compound, case, theory, remark, result
Cl-terminated Si(001)-(2×1) except at the reaction site, "reaction GeH3C4H9(g) → GeH2C4H9* + H* (dissociative adsorption) at the two atoms of one dimer (bare Si and bare Si), 2.36 nm² cell", transition-state theory on HSE06-D3(BJ)//r2SCAN+rVV10 with a ωB97M-V cluster correction, r2SCAN+rVV10 missed its lab check on barriers, log10 k_ads→TS (k in s⁻¹) at 400 °C 10.1; log10 k_ads→TS (k in s⁻¹) at 600 °C 10.7; log10 k_ads→TS (k in s⁻¹) at 800 °C 11.2; log10 k_ads→TS (k in s⁻¹) at 1000 °C 11.4
"P-doped silica glass (PSG, atomic P/Si = 1/8, Si32P4O74 supercell)", "reaction Si-O + HBr → Si-Br + H-O of one molecule with one Si-O bond, at one 1.61 Å bond picked as typical, with the attacked Si bonded to 4 O, and the leaving O to 2 Si at an angle of 158° to the bond", transition-state theory on r2SCAN+rVV10, not checked against measurements; the glass is a bond-switching model; may be several orders of magnitude too high; no tunnelling or back reaction, "log10(k/s⁻¹) at 25 °C, with the molecule already next to the bond -24.4; log10 of the reaction rate per bond in s⁻¹ at 25 °C, in equilibrium with the gas at 1 bar -29.3"